DFT (PBEsol) run on SrGeSb in R3 finished: electronic DOS in a window of about ±0.4 eV centered on the Fermi energy = 0.437 states/eV per atom
DFT (r2SCAN) run on hexagonal CsTaS₃ in P6₃mc, at the lattice parameters of CsTaSe₃ finished: average nearest-neighbor distance = 2.619 Å, mean distance between the sulfur site and the 2 closest atoms = 2.511 Å